First-principles data

| Formula | Space group | Method | Shear modulus G [GPa] | Young's modulus [GPa] |
|---|---|---|---|---|
| Sc4SiSe3 | I4/mmm | DFT-r2SCAN | 56 | 138 |
| CdI2-type YbI₂ | - | DFT-r2SCAN | 6 | 15 |
| InZnLiF₆ | P321, No. 150 | DFT-r2SCAN | 29 | 76 |
| Mn₃Fe₄P₆O₂₄ | P-1, No. 2 | r2SCAN+U | 35.6 | 94.8 |
| BaLa2ZnO5 | I4/mcm | DFT-r2SCAN | 59 | 152 |
| Ge₅Te₆ | C2/c, No. 15 | DFT-r2SCAN | 15 | 36 |
| zincblende MgS | - | r2SCAN+rVV10 | 21 | 56 |
| WTaAgO₆ | Ima2, No. 46 | r2SCAN+rVV10 | 53 | 138 |